Computed values

pristine Pd(111) surface, reaction N2H4 → NHNH2* + H* (dissociative adsorption), 1.05 nm² cell / r²SCAN+rVV10 (remark: r2SCAN+rVV10's magnetism here may be an artefact) / q_Bader of the reacting Pd atom at the TS: 0.17 e / q_Bader of the reacting N atom at the TS: -0.60 e / q_Bader of the reacting H atom at the TS: 0.17 e